Calculated properties

Within r2SCAN meta-GGA, Ca substituting for La in La3ZnAlS7 (space group P63) (1 in 12) is found to have a cell parameter a of 10.27 Å, a c lattice constant of 6.102 Å, a ⟨d⟩ from the doped site to its 10 NNs of 3.145 Å and a ΔV_atom/V_atom of -0.542 %.

Within DFT (PBEsol), a neutral Ge vacancy (site 1 of 2) in SrGe2 (space group R-3m) (24-atom cell, Ge-rich) (remark: doubtful) is found to have a defect formation energy of 1.96 eV.

Within r2SCAN+rVV10+SOC, neutral antisite selenium on the tellurium sublattice (next to 3 W) in MoWSe2Te2 (space group Pmm2) (24 atoms per supercell, pure elements as reference) is found to have a defect formation energy of -0.75 eV.

Bi2PbTe2Se2 (space group P2/m) was studied in r2SCAN+rVV10, where its volume equals 32.1 Å³/atom.